Computed values

According to DFT (r2SCAN), the (001) face of YS2 (P21/c) (15.4 Å thick) has an E_vac − E_VBM of 5.6 eV.
According to hybrid DFT (HSE06), the (100) surface of In5PAs4 (I4/mmm) (4.0 Å film) has a work function φ of 4.6 eV.
According to hybrid DFT (HSE06), the (010) face of α-HGaO2 (5.9 Å thick) has a calculated band-gap energy of 4.8 eV. In the lab, HGaO2 (α, Pnma) shows an optical gap of 5.27 eV (direct allowed transition, sol-gel dip-coated film on quartz, UV-VIS absorption).
At the hybrid DFT (HSE06) level, a neutral germanium-on-iridium antisite (Ge_Ir) in IrGeP (Pmn21) (24 atoms per supercell, pure elements as reference) (remark: doubtful: it includes the strain energy of another functional's geometry) shows a formation energy of 4.3 eV.
At the HSE06+D3(BJ) level, Mn2CoO6 (C2/m) (remark: not the ground state) shows a calculated band-gap energy of 2.6 eV.
According to DFT (r2SCAN), the (110) surface of HfNbN2 (Pbcm) (8.0 Å film) has a work function φ of 3.6 eV.
According to DFT (r2SCAN), the (101) surface of rutile WO2 (P42/mnm) (4.7 Å film) has a calculated band-gap energy of 0.0 eV.
At the rMS-RPBEl level, WIr2Rh (Amm2) shows a density of states within about 0.4 eV of the Fermi energy of 0.599 states/eV per atom.
According to PET-MAD-S 1.6 (machine-learned potential), ordered LaRu2Al1.5In0.5B (I4mm) has a formation energy of -0.6 eV atom⁻¹.
According to LAK, a neutral aluminum-on-tantalum antisite (Al_Ta) in TaIrAl (P-62m) (calculated in a cell of 27 atoms) has a density of states within about 0.4 eV of the Fermi energy of 0.373 states/eV per atom.
According to r2SCAN+D3(BJ), ordered GaSe0.5S0.5 (Pmn21) has a cell volume per atom of 23 A^3/atom.
At the DFT-PBEsol level, CdHg2Zn2Te5 (C2) shows a K_0 of 45 GPa.
At the hybrid DFT (HSE06) level, CoNi2Cu3Al6 (Cmmm) (remark: doubtful) shows a shear modulus (VRH average) of 77.15 GPa, an isotropic Young's modulus in the Voigt–Reuss–Hill (VRH) scheme of 196.1 GPa and a VRH Poisson's ratio of 0.271.
According to hybrid DFT (HSE06), Zr2Ni4AlSb (C2/m) has a calculated band-gap energy of 0.0 eV.
According to DFT-PBEsol, the (110) face of Ca3Mg4La (P4/mmm) (13.8 Å thick) (remark: doubtful) has a density of states within about 0.2 eV of the Fermi energy of 1.111 states/eV per atom.
According to HSE12s, the (110) face of ordered Hf0.5Zr0.5O2 (I41/amd) (7.1 Å thick) has a conduction band minimum below the vacuum level of 1.4 eV.
According to optB88-vdW, the (110) face of Hf4ZrC2N3 (C2/m) (9.1 Å thick) has a density of states within about 0.2 eV of the Fermi energy of 0.363 states/eV per atom.
At the hybrid DFT (HSE06) level, the (10-10) face of Cd6Se5Te (P31m) (19.6 Å thick) shows a calculated smallest direct gap of 1.886 eV.
According to r2SCAN+SOC, the (010) face of VPd11 (Cmmm) (17.4 Å thick) has a work function φ of 4.9 eV.
At the MS0 level, arsenic-site antimony (Sb_As) in Ga4N2PAs (Amm2) (site fraction 1/6) (remark: doubtful: it includes the strain energy of another functional's geometry) shows a substitution energy of 1.7 eV.
At the r2SCAN+SOC level, the (100) face of Nb6VPt (I4/mmm) (11.4 Å thick) shows a calculated band-gap energy of 0.0 eV.
According to DFT (r2SCAN), a neutral Ag-on-Cu antisite (next to 2 Ag, 4 Cu, 2 Ni and 4 Sn) in NiAg5Cu6Sn4 (Pm) (32-atom cell) has a density of states within about 0.4 eV of the Fermi energy of 0.293 states/eV per atom.
At the r2SCAN+D3(BJ) level, RbGaPH (P3m1) shows a hole effective mass (harmonic mean over directions) of 1.053 mₑ.
At the HSEsol level, the (0001) face of NbIr3 (P63/mmc) (8.9 Å thick) (remark: doubtful: it includes the strain energy of another functional's geometry) shows a surface energy of 3.2 J/m^2.